Simulation summary

At the r2SCAN + T-matrix and Boltzmann transport level, a Pt-for-C substitution (PtC) in 4H-silicon carbide (P6₃mc, #186) (4H polytype, quasi-cubic (k) C site, charge +2, no free-carrier scattering, 1e20 defects/cm³, averaged over directions) (remark: this method missed its lab check on dopants that give free carriers; the defect's scattering is probably a little low) shows a decrease in the lattice contribution to the thermal conductivity at 300 K of 73 % and a defect-induced thermal resistivity at 300 K of 6.3 m K/kW.